r2SCAN on HSE06 geometries gives the zinc-boron pair (Zn_{Si}–B_{Si}) in Si (charge 0, spin 1/2, about Cs symmetry, nucleus: Si with 3 Si at 2.32 to 2.36 Å and 1 Zn at 2.42 Å, with the most spin, mean of 2 alike) (remark: the ground state is unsure; probably depends on the cell's size; the isotropic part lacks core polarization) a ²⁹Si isotropic hyperfine coupling constant of -47.3 MHz and a ²⁹Si dipolar hyperfine coupling T (A∥ = a_iso + 2T) of -17.3 MHz.